DFT results

At the r2SCAN level, Te on the Nb site in trigonal LiNbO3 (x_Te = 12.5%) shows a cell length a of 5.143 angstrom, a unit cell dimension c of 13.90 angstrom, an average distance from the dopant site to its 6 nearest neighbors of 2.033 angstrom and a change in average atomic volume of 0.304 %.